compound	space group	system	method	remark	result
alpha-quartz silica	-	Ag substitutional on Si, charge -2, spin 1/2, about C2 symmetry, nucleus: O with 2 Si at 1.62 to 1.65 Å, 4.43 Å from the atom with the most spin, mean of 2 alike	PBEsol on HSE06 geometries	-	¹⁷O hyperfine coupling (A_xx + A_yy + A_zz)/3 -1.57 MHz; anisotropic part b of the ¹⁷O hyperfine interaction (A∥ = a_iso + 2b) -2.17 MHz; electric quadrupole interaction constant eQV_zz/h of O-17 -4.49 MHz; Voronoi spin population of the atom 0.012 electrons
monoclinic hafnium oxide	No. 14	Si–H complex (Si_Hf–H_i), charge 0, spin 1/2, about C1 symmetry, nucleus: O with 1 H at 1.00 Å and 3 Hf at 2.16 to 2.23 Å, 2.89 Å from the atom with the most spin	DFT-HSE06	this charge is never the stable one	¹⁷O hyperfine coupling (A_xx + A_yy + A_zz)/3 -70.3 MHz; anisotropic part b of the ¹⁷O hyperfine interaction (A∥ = a_iso + 2b) -15.4 MHz; electric quadrupole interaction constant eQV_zz/h of O-17 -5.50 MHz; asymmetry parameter of the electric-field-gradient (EFG) tensor 0.03; Voronoi spin population of the atom 0.086 electrons; site-projected net spin of s character (PAW sphere) 0.008 electrons